Computed values

Pd5SnTe2, neutral Pd-on-Sn antisite in a sheet, 32-atom cell / HSE06 / workfunction 4.70 eV
Pd4RhCa5 (P4/mmm, #123), (110) slab, 7.4 Å thick layer / PBEsol (remark: doubtful) / N(E) within ~0.2 eV of E_F 0.394 states/eV per atom
Ga4CuNi2Y (R-3m, #166), (11-20) slab, 6.1 Å thick layer / LDA (remark: doubtful: it includes the strain energy of another functional's geometry) / γ_surf 1.43 J m-2
RhHfAs (P-62m, #189), (10-10) slab, 22.9 Å thick layer / r2SCAN / mean NN distance 2.574 Å / film thickness (nucleus to nucleus) 21.69 Å / shortest interatomic distance 2.455 Å
MoO3 (molybdenum trioxide) (P1, #1), neutral v_{Mo} center (site 3 of 4), 32-atom simulation cell / HSE06 / calculated largest energy gap near the Fermi level 2.304 eV / calculated highest occupied to lowest unoccupied eigenvalue gap 2.304 eV / cell spin magnetic moment 4 μB / maximum site-projected spin moment 1.408 μB [experimental value: undoped MoO3 (Pnma): optical gap 3.05 eV (direct edge, optical spectra)]
ordered PbSn2S1.5Se1.5 (P-3m1, #164), (10-10) slab, 7.2 Å thick layer / BEEF-vdW / electron affinity 4.51 eV
Al3RhS6 (R-3, #148), (11-20) slab, 12.0 Å thick layer / mBEEF / calculated smallest direct gap 1.087 eV
orthorhombic magnesium tin nitride, (100) slab, 5.9 Å thick layer / MS1 (remark: doubtful: it includes the strain energy of another functional's geometry) / γ_surf 1.61 J m-2
SnVS2Se2 (P-3m1, #164), Sb_{Sn} center, substituted fraction x = 1/4 / HSE06+D3(BJ) / N(E) within ~0.4 eV of E_F 0.232 states/eV per atom / spin polarisation in the vicinity of the Fermi level 67.16 % / cell spin magnetic moment 4.433 μB / maximum site-projected spin moment 1.327 μB
CaWO4 (calcium tungstate) (C2/c, #15) / r2SCAN / unit-cell parameter a 7.430 Å / lattice parameter b 11.36 Å / length of lattice vector c 5.256 Å
ordered CaAuMg1.5Zn0.5Ga (C2, #5) / PBEsol / N(E) within ~0.4 eV of E_F 0.402 states/eV per atom / Hill shear modulus 32.78 GPa / isotropic Young's modulus in the Voigt–Reuss–Hill (VRH) scheme 82.96 GPa / highest phonon frequency at q = 0 for the cell used in the calculation 334.0 cm-1 / ν (Hill average) 0.265 / longitudinal acoustic velocity (polycrystalline average) 4.100 km s⁻¹
Cd2MgO3 (Cc, #9), (010) slab, 10.4 Å thick layer / LDA / electron affinity 4.87 eV
Ba2CaB2S6 (C2/m), (100) surface, 5.0 Å film / PBEsol+D3 / electron affinity 1.77 eV
Hf6GeAs2 (P31m), Ti substituting for Hf (12-fold site), 1 in 18 / r²SCAN+D3(BJ) / N(E) within ~0.4 eV of E_F 0.412 states/eV per atom
RhBaGe3 (I4mm, #107), (100) slab, 9.0 Å thick layer / LDA (remark: doubtful: it includes the strain energy of another functional's geometry) / γ_surf 1.08 J m-2
InSiTe3 (P-31m), Bi substituting for Te, 1 in 18 / r²SCAN+D3(BJ) / calculated largest energy gap near the Fermi level 0.226 eV / calculated highest occupied to lowest unoccupied eigenvalue gap 0.000 eV
Tl2Pd3Se2 (R-3m, #166), P_{Se} center, substituted fraction x = 1/8 / PET-MAD-S 1.6 (machine-learned potential) / substitution energy E_sub 0.69 eV
SnAuYCa (F-43m, #216), (110) slab, 12.9 Å thick layer / PET-MAD-S 1.6 (machine-learned potential) / γ_surf 0.82 J m-2
In2MnGeO6 (R3, #146), neutral In_{Mn} center, 40-atom simulation cell, with respect to the elemental phases / HSE06 (remark: doubtful: it includes the strain energy of another functional's geometry) / E_f 2.33 eV
Si3Ge2Sn (Cm, #8) / HSE06 / calculated smallest direct gap 1.024 eV
Pt5Nb3Ta (Imm2, #44) / vdW-DF-cx / N(E) within ~0.4 eV of E_F 0.915 states/eV per atom
ordered Mg0.2Cd0.2Zn0.6O (Cm, #8), neutral v_{O} center (site 4 of 5), 30-atom simulation cell, with respect to the elemental phases / SevenNet-l3i5+D3(BJ) (machine-learned potential) / E_f 3.53 eV
W (tungsten), Ta_{W} center, substituted fraction x = 1/32 / optB88-vdW (remark: doubtful: it includes the strain energy of another functional's geometry) / substitution energy E_sub -0.52 eV
Cd2OSe (Pnma, #62), Te_{Se} center, with 25% tellurium / r2SCAN / unit-cell parameter a 6.181 Å / lattice parameter b 3.854 Å / length of lattice vector c 14.07 Å / average of the 5 shortest interatomic distances from the doping site 2.942 Å / relative change in mean atomic volume 3.103 %